Calculated properties

Calculations on an Al atom (bonded to 3 O at 1.67 to 1.78 Å and 1 F at 1.76 Å; bonded to the added F; 1.2 Å into the amorphous Al2O3 from the interface) at an O vacancy with added 2 F (charge 0; 1.8 Å into the amorphous Al2O3 from the interface) in a stack of Al2O3 on SiO2 (both amorphous) with HSE06 ΔSCF (remark: atoms' shifts narrowly missed their lab check; one small model of the interface; includes a wider rearrangement of the stack; the frozen core made Al's shifts 12% off in test molecules) yield an Al 2p core-level shift (CLS) referenced to the same atom in the defect-free cell of 0.58 eV.